| Crystal | Space group | Case | Method | Remark | Result |
|---|---|---|---|---|---|
| full-Heusler TiFe₂Ge | - | - | r2SCAN meta-GGA | - | formation enthalpy -0.29 eV per atom |
| calcium scandium oxide (Ca₂ScO₃) | Immm | - | HSE06 hybrid DFT | - | wavenumber of the lowest-lying optical phonon at the Brillouin zone centre (negative if imaginary) 203.2 1/cm |
| AgAl₃As₂Te₂ | P4̄m2 | +0.8% biaxial strain in the (100) plane | PBEsol+D3(BJ) | - | elastic strain energy 1.174 meV atom⁻¹; avg. in-plane stress (+ = tension) 0.929 GPa |
| manganese iridium cobalt silicide (MnIrCoSi) | F4̄3m | at 12 GPa | HSE06 hybrid DFT | without LO-TO splitting | top zone-centre optical mode 313 1/cm |
| Cs₂LiSbCl₆ | Fm3̄m | on the lattice of Cs2LiYCl6 | DD-r2SCANH | - | calculated band-gap energy 4.93 eV |
| LaOs2Al2B | P4/mmm | - | r2SCAN meta-GGA | - | near-Fermi-level density of states (DOS, window half-width ≈ 0.2 eV) 0.324 states/eV per atom; shear modulus (VRH average) 109.2 GPa; Young's modulus (Voigt–Reuss–Hill average) 266.1 GPa; stiffness matrix element C11 391.1 GPa; stiffness matrix element C12 98.73 GPa; stiffness matrix element C13 57.44 GPa |
| Mg₄Se₃Te | Cm | -1% uniaxial strain along [010] | DFT (PBEsol) | without LO-TO splitting | top zone-centre optical mode 306 1/cm |
| Y-Zn-Cd-In compound Y₃Zn₂CdIn₆ | C2/m | +2% uniaxial strain along [010] | DFT (PBEsol) | - | volume per atom 22.4 Å^3/atom |
| Sb3InSe2S2Te2 | Cm | on the lattice of Sb3GaSe2S2Te2 | PET-OMat-S+D3(BJ) (machine-learned potential) | without LO-TO splitting | top zone-centre optical mode 252 1/cm |
| titanium nitride (Ti₄N) | Pm3̄m | - | PET-OMAD-S (machine-learned potential) | - | formation enthalpy -0.84 eV per atom |
| niobium telluride (Nb₃Te) | Pm3̄n | - | HSE06 hybrid DFT | - | near-Fermi-level density of states (DOS, window half-width ≈ 0.4 eV) 0.437 states/eV per atom |
| AlSiP | Cm | - | r2SCAN meta-GGA | - | volume per atom 20.5 Å^3/atom |
| Ruddlesden-Popper Ba₂SnO₄ | - | +1.6% biaxial strain in the (001) plane | r2SCAN meta-GGA | - | strain perpendicular to the (001) plane -1.102 % |
| Ti₂Pt₂NiCuAl₂ | P4̄m2 | at 2.5 GPa | DFT (PBEsol) | - | a-axis length 4.272 angstrom; c 6.028 angstrom; calculated density 9.993 g/cm³; mean NN distance 2.606 angstrom; shortest center-to-vertex distance in the Ti coordination polyhedron 2.597 angstrom; maximum first-shell Ti–neighbour separation r_max 2.632 angstrom |
| yttrium zinc aluminum silicide (Y₃ZnAl₃Si₂) | P6̄2m | - | DFT-LDA | - | volume per atom 18.6 Å^3/atom |
| Sn3SSe2 | C2/c | on the lattice of Pb3SSe2 | DFT (PBEsol) | - | calculated band-gap energy 0.00 eV |